| Formula | Symmetry | System | Method | Remark | Result |
|---|---|---|---|---|---|
| RhPdGa | I4mm | - | r2SCAN | - | density of states within about 0.4 eV of the Fermi level 0.610 states/eV per atom |
| BaAgSi | Immm | neutral vacancy on the Ba sublattice (VBa), 24-atom cell | HSE06 | - | density of states within about 0.4 eV of the Fermi level 0.483 states/eV per atom |
| ferric oxide | R3̄c | substitutional F impurity at the O site (FO), 16.7% F | r2SCAN+rVV10 | - | density of states within about 0.4 eV of the Fermi level 0.322 states/eV per atom; spin polarisation near the Fermi level -98.42 %; largest spin moment on one atom 3.940 μB |
| LuPdSn | P31m | - | HISS | - | density of states within about 0.4 eV of the Fermi level 0.312 states/eV per atom |
| Ti₂NbCo₃ | Imma | - | HSE06 | - | density of states within about 0.4 eV of the Fermi level 0.352 states/eV per atom |
| Pd₂Au₇ | P3̄1m | - | r2SCAN | - | density of states within about 0.4 eV of the Fermi level 0.360 states/eV per atom |
| CaCoGa₄ | Cmcm | substitutional Ge impurity at the Ga site (GeGa) (4-fold site), 6.25% Ge | PBEsol | - | density of states within about 0.4 eV of the Fermi level 0.473 states/eV per atom |
| Ti₂VMoC₄ | R3m | substitutional Hf impurity at the Ti site (Hf_{Ti}) (site 1 of 2), 1 in 8 | PBEsol | doubtful: the cells may differ in a second way, such as a distortion that only some of them made, so their differences needn't come from the stated change | density of states within about 0.4 eV of the Fermi level 0.367 states/eV per atom |